At the PBEsol level, germanium replacing magnesium (GeMg) in MgO (charge state +2) shows a germanium–oxygen distance for the 6 closest oxygen neighbors of 1.96 Å and a Ge–O stretching force constant for the 6 nearest O neighbors of 4.4 eV/Å². At the BEEF-vdW on rescaled rev-vdW-DF2 geometries level, N diffusion into the Mo(111) surface (1.9 nitrogen atoms nm⁻², surface to subsurface (depth ≤ 2.15 Å), most stable site in each region) shows an overall electronic energy barrier (w/o ZPVE) of 3.05 eV. At the B2GP-PLYP-D3(BJ)//ωB97X-D3(BJ) level, the gas-phase ion-pair formation e⁻ + RuMeCl2 → RuCl2⁻ + CH3⁺ + e⁻ (remark: not checked against measurements) shows a 0 K thermochemical threshold energy of 8.99 eV. At the PBEsol at r2SCAN's lattice level, Ca on Al's site next to interstitial H in α-Al2O3 (space group R-3c) (charge +2, C1 symmetry, local vibrational mode: the 2nd highest of 2, a bend or wag of H across its bond to O) shows a harmonic vibrational frequency of 1241 cm⁻¹. At the transition-state theory on HSE06-D3(BJ)//r2SCAN+rVV10 level, (cyclopentadienyl)trimethoxohafnium adsorbed on non-crystalline TiO₂ with 4.1 surface OH groups per square nanometer (1.46 nm² supercell, gas pressure 10 Pa) (remark: not checked against measurements; one patch of a glass that a learned potential made) shows a log10 θ_mol,eq (fractional, non-reactive) at 250 °C of -0.1. According to PBEsol, SrSn₃ (space group R3̄m, no. 166) (r²SCAN geometry) has a ρ₀λ product along a (constant mean free path approximation) of 27.8 ×10⁻¹⁶ Ω m², a resistivity–mean free path product for transport along c, constant-λ approximation of 23.7 ×10⁻¹⁶ Ω m² and a resistivity scaling figure of merit ρλ (constant-λ approximation, from orientation-averaged σ) of 26.3 ×10⁻¹⁶ Ω m². At the r2SCAN+rVV10 level, AlMe3 adsorbed on fluorinated monoclinic HfO2(-111), with 18.3 F per nm² (molecular adsorbate, areal density 0.76 nm⁻²) (remark: partly dissociated, with a bond stretched by over 18%; the surface is metastable, as it has a lower form; at best metastable, as a reacted form is lower in r2SCAN+rVV10; a bond of the surface opens) shows an energy cost of deforming the surface to its adsorbed geometry of 1.99 eV, an adsorbate preparation energy of 3.04 eV, an interaction energy of adsorbate and substrate frozen in their adsorbed geometries of -5.97 eV and a nonlocal correlation contribution to the adsorption energy (dispersion) of -0.43 eV. At the HSE06 on r2SCAN geometries level, an O atom (bonded to 1 In, 1 Ga and 1 Zn at 1.82 to 2.08 Å) (the higher in coupling of 2 such) in amorphous In-Ga-Zn oxide (In:Ga:Zn = 2:1:1) (defect-free, quenched sample 2) (remark: such values missed their lab check; a learned potential made the glass) shows a ¹⁷O quadrupolar coupling constant C_Q of 4.84 MHz. At the optB88-vdW//r2SCAN+rVV10 level, the reaction Ru(dmbd)(CO)3 → C9H9O3Ru* + H* (by C-H scission; Ru(dmbd)(CO)3 = tricarbonyl(2,3-dimethylbutadiene)ruthenium) at a full inhibitor layer of acetylacetone (enol) (bound by Hacac → C5H7O2* + ½ H2; 2.5 per nm²) on clean ruthenium (0001) surface (surface cell area 1.57 nm²) (remark: not checked against measurements; a product has no bond to the surface, and might desorb) shows a ΔEr for forming the adsorbed products from the non-interacting reactants of 0.28 eV. According to LDA, monoclinic (P21/c) Hf0.5Zr0.5O2 with B on 12.5% of the cation sites and compensating vacancies on 3.12% of the O sites (stress-free, one quasi-random Hf14Zr14B4O62 cell) (remark: not checked against measurements) has a one third of the trace of the optical dielectric tensor of 4.79. At the optB88-vdW//rev-vdW-DF2 level, the reaction C2H6* → C2H5* + H* on Co/Si-terminated CoSi2(110) (remark: not checked against measurements) shows an energy of reaction with all species adsorbed separately of 0.07 eV. At the LDA level, a two-layer stack of SnSe₂ over GaSe in parallel orientation with interlayer slip from AbbA BcA to AbbA CaB (site letters run upward, cations lowercase and anions uppercase, layers constrained to equal in-plane lattice constants) (remark: not checked against measurements) shows a peak interlayer shear stress (out of AbbA BcA stacking) of 343 MPa. According to HSE06 + Boltzmann transport with a constant mean free path, Au₂Al (space group Pnma, no. 62) (at the r2SCAN equilibrium geometry, lattice constants ordered b < a < c) (remark: the same calculation in r2SCAN missed its lab check) has an ordinary Hall coefficient for B ∥ a and ωcτ ≪ 1 at 295 K (RH < 0 for electrons) of 2.24 ×10⁻¹⁰ m³/C, an ordinary low-field Hall coefficient RH for B ∥ b at 295 K (negative for electrons) of 0.793 ×10⁻¹⁰ m³/C, a 295 K low-field ordinary Hall coefficient (B along c, electrons negative, holes positive) of 4.76 ×10⁻¹⁰ m³/C and a directional mean of the ordinary Hall coefficient for ωcτ ≪ 1 at 295 K (RH < 0 for electrons) of 2.60 ×10⁻¹⁰ m³/C. According to LAK ΔSCF on r2SCAN geometries, a Ga atom (neighbours O at 1.84, 1.91, 2.07 and 2.20 Å; H at 1.68 Å; nearest metal Zn at 2.91 Å; 1.68 Å from the defect) at an O vacancy holding one H (charge +1; as H on metal; the missing O was bonded to 1 In, 1 Ga and 1 Zn; nearest metals Ga at 1.8 Å, Zn at 1.9 Å, In at 2.2 Å, In at 3.5 Å and Ga at 3.5 Å) in amorphous indium gallium zinc oxide with an atomic ratio of In:Ga:Zn = 2:1:2 (remark: not checked against measurements; a learned potential made the glass; without the cell's charged background, about 0.2 eV higher per unit of positive charge) has a Ga 2p binding energy relative to the average for gallium in the defect-free film of 0.32 eV. At the r2SCAN on HSE06 geometries level, substitutional sulfur (SSi) in Si (charge +1, spin 1/2, about C3v symmetry, nucleus: Si with 4 Si at 2.36 Å, 5.87 Å from the atom with the most spin, mean of 9 alike) shows a Voronoi spin population of the atom of 0.006 electrons. At the CCSD(T)//ωB97X-D3(BJ) level, the gas-phase dissociation ZrCpBr → ZrBr + Cp (remark: not checked against measurements; a ground state's spin is unsure) shows a ΔE_diss(0 K) of 5.24 eV.